Simulation summary

When the (11-20) surface of MgCd2Te3 in P3m1 (9.3 Å film) is calculated with DFT (PBE), the ionization potential is 5.49 eV. We ran LAK on the (110) surface of HgTe in F-43m (14.1 Å film) (remark: doubtful: it includes the strain energy of another functional's geometry) and found that its specific surface energy is 0.15 J/m². When the (110) face of TiWGe$_{2}$Si$_{2}$ in F222 (t$_{film}$ = 4.1 Å) is calculated with DFT (PBEsol), the work function Φ is 4.29 eV. We ran PET-OMat-S (machine-learned potential) on TaAsP in C2/m (remark: without LO-TO splitting) and found that its ω$_{max}$(Γ) is 335 cm-1. We ran DFT (PBEsol) on the (100) face of BaMg$_{2}$Pb$_{2}$ in P4/nmm (t$_{film}$ = 7.4 Å) and found that its average distance from each atom to its closest neighbor is 3.055 Å, its film thickness t from the outermost nuclear positions is 5.418 Å and its minimum atomic pair distance r$_{min}$ is 2.862 Å. When rock-salt CaSe in Fm-3m is calculated with DFT (PBEsol), the K$_{0}$ is 53 GPa. In experiments on it, the bulk modulus is 52 GPa (298 K, isothermal). When a Mg dopant on an In site (MgIn) in ordered In0.25Ga0.25Al0.5N in P-42m (substituted fraction x = 1/4) is calculated with DFT (PBE), the lattice parameter along the a axis is 4.572 Å, the lattice parameter c is 4.589 Å, the mean dopant-site bond length (CN = 4) is 2.059 Å and the ΔV$_{atom}$/V$_{atom}$ is -1.235 %. When a sheet of SiH in P-3m1 (5 layers) is calculated with PBE0@PBE, the ionization potential is 5.87 eV. We ran DFT (PBEsol) on a sheet of Mo4Se3STe4 (remark: doubtful) and found that its ionization potential is 5.69 eV. We ran PBE+D3(BJ) on chlorine on the selenium site in 2H-WSe$_{2}$ in P6$_{3}$/mmc (biaxial ε$_{∥}$ = +4.5% on (0001), doping level 1/16) (remark: doubtful) and found that its net spin magnetic moment per cell is 0.001 μ_B and its maximum local spin moment is 0.000 μ_B. When lanthanum on the titanium site in 1T-TiSe$_{2}$ (1/9 substitution) is calculated with DFT (LDA) (remark: doubtful: it includes the strain energy of another functional's geometry), the substitution energy E$_{sub}$ is 0.52 eV. We ran r2SCAN+D3(BJ) on a sheet of Hf3ZrSe8 in C2/m (2 layers) and found that its cleavage energy E$_{cl}$ is 0.36 J/m².